Q: What does unimolecular rate theory on ωB97M(2)//PBE0-D3(BJ) give for gaseous NbBr5 (10 Pa in 100 Pa of N2) (remark: the same calculation in ωB97M-V missed its lab check on main-group rates)?
A: The log10 of an upper bound on the total one-step unimolecular decomposition rate in s⁻¹ (100 °C) is -12.6, the log10 of an upper bound on the total one-step unimolecular decomposition rate in s⁻¹ (200 °C) is -6.5, the log10 of an upper bound on the total one-step unimolecular decomposition rate in s⁻¹ (300 °C) is -2.8, the log10 of an upper bound on the total one-step unimolecular decomposition rate in s⁻¹ (400 °C) is -0.4 and the temperature at which an upper bound on the total one-step unimolecular decomposition rate reaches 0.01 s⁻¹ is 330 °C.

Task: estimate the unimolecular rate theory on ωB97M(2)//PBE0-D3(BJ) result for gaseous cyclo[C(CH2CH3)CH2CH2CH2CH] (10 Pa in 100 Pa of N2) (remark: the same calculation in ωB97M-V missed its lab check on main-group rates; faster routes may be missing).
Answer: log10 of an upper bound on the total one-step unimolecular decomposition rate in s⁻¹ (100 °C) -22.3, log10 of an upper bound on the total one-step unimolecular decomposition rate in s⁻¹ (200 °C) -14.9, log10 of an upper bound on the total one-step unimolecular decomposition rate in s⁻¹ (300 °C) -9.9, log10 of an upper bound on the total one-step unimolecular decomposition rate in s⁻¹ (400 °C) -5.9 and temperature at which an upper bound on the total one-step unimolecular decomposition rate reaches 0.01 s⁻¹ 525 °C

Q: What does unimolecular rate theory on ωB97M-V//PBE0-D3(BJ) give for gaseous AlF2I (10 Pa in 100 Pa of N2) (remark: this method missed its lab check on main-group rates)?
A: The log10 of an upper bound on the total one-step unimolecular decomposition rate in s⁻¹ (100 °C) is -32.9, the log10 of an upper bound on the total one-step unimolecular decomposition rate in s⁻¹ (200 °C) is -23.4, the log10 of an upper bound on the total one-step unimolecular decomposition rate in s⁻¹ (300 °C) is -17.2 and the log10 of an upper bound on the total one-step unimolecular decomposition rate in s⁻¹ (400 °C) is -13.0.

Task: estimate the unimolecular rate theory on CCSD(T)//PBE0-D3(BJ) result for gaseous Pt(acac)2 (10 Pa in 100 Pa of N2, acac: acetylacetonate) (remark: the same calculation in ωB97M-V missed its lab check on main-group rates).
Answer: log10 of an upper bound on the total one-step unimolecular decomposition rate in s⁻¹ (100 °C) -20.9, log10 of an upper bound on the total one-step unimolecular decomposition rate in s⁻¹ (200 °C) -11.7, log10 of an upper bound on the total one-step unimolecular decomposition rate in s⁻¹ (300 °C) -5.7, log10 of an upper bound on the total one-step unimolecular decomposition rate in s⁻¹ (400 °C) -1.5 and temperature at which an upper bound on the total one-step unimolecular decomposition rate reaches 0.01 s⁻¹ 385 °C